ordered Sn0.25Si0.75 (P-4m2, no. 115) by GFN1-xTB (tight binding) -> lowest optical phonon at the zone centre (negative if imaginary) 73.68 cm⁻¹
2H-WSe2 (P63/mmc) by GFN1-xTB (tight binding) (remark: doubtful: it relaxed to a cell whose proportions differ from the given one's by over 8%) -> lowest optical phonon at the zone centre (negative if imaginary) 23.72 cm⁻¹
Mg3N6W2 (I4/mmm, no. 139) by SevenNet-l3i5 (machine-learned potential) -> lowest optical phonon at the zone centre (negative if imaginary) -171.2 cm⁻¹
AlBGa2P4 (Amm2, no. 38) by r²SCAN -> lowest optical phonon at the zone centre (negative if imaginary) 90.09 cm⁻¹
InTa3 (P4/mmm, no. 123), (100) biaxial strain, ε = +2.4% by rev-vdW-DF2 -> lowest optical phonon at the zone centre (negative if imaginary) 98.07 cm⁻¹
1T-TaS2 (P-3m1), +2.4% biaxial strain in the (0001) plane, other dimensions held by HSE06+D3(BJ) -> lowest optical phonon at the zone centre (negative if imaginary) 225.5 cm⁻¹
I6MnNa2Sn (R3, no. 146) by GGA-PBEsol -> lowest optical phonon at the zone centre (negative if imaginary) 35.83 cm⁻¹
Ba2Cu2STeSe (Cm), -1% biaxial strain in the (001) plane by PET-MAD-S 1.6 (machine-learned potential) -> lowest optical phonon at the zone centre (negative if imaginary) 56.17 cm⁻¹
GaVZr (P4/nmm, no. 129), lattice fixed to that of ZrVSi by HSE -> lowest optical phonon at the zone centre (negative if imaginary) 116.6 cm⁻¹
KLiS2Sn (C2/m, no. 12) by PET-MAD-S 1.6+D3(BJ) (machine-learned potential) -> lowest optical phonon at the zone centre (negative if imaginary) 37.98 cm⁻¹
SnGe5 (Imm2), +4.5% biaxial strain in the (010) plane by GFN1-xTB (tight binding) -> lowest optical phonon at the zone centre (negative if imaginary) 58.09 cm⁻¹
CdO5SiSn (C2/c, no. 15), pressurized to 4 GPa by MACE-MPA-0 (machine-learned potential) -> lowest optical phonon at the zone centre (negative if imaginary) 28.06 cm⁻¹